Calculated properties

Compound & Space group & System & Functional & Remark & Magnetic moment [μB/atom] & experiment \\
\hline
Hf2TaTiO8 & Pm & - & hybrid DFT (HSE06) & - & 0.1 & - \\
EuRhSi & Pnma & - & PBE+U & - & 2.4 & - \\
CoCu & Pm-3m & - & DFT (PBEsol) & - & 0.7 & - \\
CoAg₃ & P-6m2 & (0001)-plane biaxial strain: +2%, cell clamped out of plane & DFT (PBE) & - & 0.5 & - \\
hcp nickel & - & - & DFT (PBE) & - & 0.6 & Ni (Fm-3m): saturation moment per atom = 0.616 μB (near 0 K) \\
LiFeS₂ & P-3m1 & - & DFT (PBEsol) & - & 0.2 & - \\
La2TiBiO6 & R3 & - & DFT (PBEsol) & - & 0.0 & - \\
KScRu₂O₆ & Amm2 & lattice parameters set to KScHf₂O₆ values & DFT (PBE) & - & 0.3 & - \\
Mg₃FeB₈ & Cmmm & biaxially strained by +1.5% in the (001) plane & DFT (r2SCAN) & - & 0.3 & - \\
Co3ZnF8 & P2/m & +3% uniaxial strain along [010], other dimensions held & DFT (PBE) & - & 0.8 & - \\
tetragonal Ruddlesden–Popper La-4310 & - & - & PBE+U & - & 0.2 & - \\
Mn₂FePd₉ & P4/mmm & lattice parameters set to Mn₂FeNi₉ values & WC & - & 1.0 & - \\
MnCoPt₂ & Pmmm & - & DFT (PBEsol) & - & 0.0 & - \\
L10 platinum manganese & - & - & revPBE & not the ground state & 2.1 & - \\
MnFePd₆ & Fm-3m & - & DFT (PBEsol) & - & 1.1 & - \\
ordered Cs₀.₅K₁.₅MnF₆ & P-4m2 & - & PBE+U & - & 0.3 & - \\